First-principles data

In3Ga2AlP6 (space group Cm), +2.25% biaxial strain parallel to (001), zero out-of-plane strain | DFT (LDA) | mean nearest-neighbour distance: 2.421 Å | shortest bond length from Al to its first coordination sphere: 2.393 Å | d_max from Al to its first coordination shell: 2.456 Å